| crystal | symmetry | case | method | remark | log₁₀ solubility of Br (Br/host atomic ratio) at 100 °C | log₁₀ solubility of Br (Br/host atomic ratio) at 400 °C | log₁₀ solubility of Br (Br/host atomic ratio) at 800 °C |
|---|---|---|---|---|---|---|---|
| molybdenum | Im-3m | bound vacancy–bromine pair, exposed to Br2 gas at 1 bar, equilibrium vacancy population, compound formation suppressed | RPBE on rescaled r2SCAN geometries | not checked against measurements | -51.6 | -30.3 | -20.3 |
| iridium | Fm-3m | bound vacancy–bromine pair, exposed to Br2 gas at 1 bar, equilibrium vacancy population, compound formation suppressed | RPBE on rescaled r2SCAN geometries | not checked against measurements | -68.1 | -39.2 | -25.8 |